DFT (r2SCAN) run on MgZn2SeTe2 [P3m1], +3.6% uniaxial strain along [0001] finished: cell parameter a = 4.250 angstrom, unit cell dimension c = 10.95 angstrom, crystal density = 4.742 g/cm³, mean nearest-neighbor separation = 2.622 angstrom, shortest bond length from Te to its first coordination sphere = 2.641 angstrom, d_max from Te to its first coordination shell = 2.734 angstrom
DFT (r2SCAN) run on HfFeCoGa [F-43m] finished: cell parameter a = 5.958 angstrom, crystal density = 11.40 g/cm³, mean nearest-neighbor separation = 2.580 angstrom
DFT (r2SCAN) run on Hf2MoAu [P4/mmm] finished: cell parameter a = 3.388 angstrom, unit cell dimension c = 6.524 angstrom, crystal density = 14.41 g/cm³, mean nearest-neighbor separation = 2.873 angstrom
DFT (r2SCAN) run on Ge5 Pb1 Si2 [#25] finished: cell parameter a = 4.074 angstrom, unit-cell parameter b = 8.142 angstrom, unit cell dimension c = 5.781 angstrom, crystal density = 5.425 g/cm³, mean nearest-neighbor separation = 2.435 angstrom, average distance from Si to its 4 nearest neighbors = 2.467 angstrom
r²SCAN+D3(BJ) run on Br6 Ga2 Ra1 [#146] finished: cell parameter a = 7.189 angstrom, unit cell dimension c = 22.30 angstrom, crystal density = 4.216 g/cm³, mean nearest-neighbor separation = 2.499 angstrom
hybrid DFT (HSE06) run on Be2SnGeP4 [I-4], -1% biaxial strain in the (001) plane finished: cell parameter a = 5.231 angstrom, unit cell dimension c = 10.70 angstrom, crystal density = 3.780 g/cm³, mean nearest-neighbor separation = 2.225 angstrom, shortest bond length from Be to its first coordination sphere = 2.160 angstrom, d_max from Be to its first coordination shell = 2.185 angstrom
hybrid DFT (HSE06) run on ZnAl4As4Se [R3m] finished: cell parameter a = 4.021 angstrom, unit cell dimension c = 49.26 angstrom, crystal density = 3.987 g/cm³, mean nearest-neighbor separation = 2.441 angstrom
hybrid DFT (HSE06) run on Al1 Ga1 Li2 O4 [#82] finished: cell parameter a = 4.431 angstrom, unit cell dimension c = 8.489 angstrom, crystal density = 3.479 g/cm³, mean nearest-neighbor separation = 1.832 angstrom
DFT (r2SCAN) run on BeZnTe2 [Pmn21] finished: cell parameter a = 4.155 angstrom, unit-cell parameter b = 8.338 angstrom, unit cell dimension c = 5.883 angstrom, crystal density = 5.372 g/cm³, mean nearest-neighbor separation = 2.492 angstrom, average distance from Te to its 4 nearest neighbors = 2.551 angstrom
r²SCAN+D3(BJ) run on 3R-TaSe2, at 2 GPa finished: cell parameter a = 3.423 angstrom, unit cell dimension c = 18.77 angstrom, crystal density = 8.865 g/cm³, mean nearest-neighbor separation = 2.581 angstrom, shortest bond length from Se to its first coordination sphere = 2.579 angstrom, d_max from Se to its first coordination shell = 2.583 angstrom; vs experimental value: TaSe2 (3R, R3m) at ambient pressure: a = 3.437 Å, density = 8.6 g/cm³
r²SCAN+D3(BJ) run on BiGaO3 [R-3] finished: cell parameter a = 5.130 angstrom, unit cell dimension c = 19.23 angstrom, crystal density = 7.429 g/cm³, mean nearest-neighbor separation = 1.994 angstrom
DFT (r2SCAN) run on zinc-blende Si0.5Ge0.5, +1.5% biaxial strain in the (111) plane finished: cell parameter a = 5.590 angstrom, crystal density = 3.831 g/cm³, mean nearest-neighbor separation = 2.403 angstrom, shortest bond length from Ge to its first coordination sphere = 2.403 angstrom, d_max from Ge to its first coordination shell = 2.426 angstrom, lattice strain perpendicular to the (111) planes = -0.505 %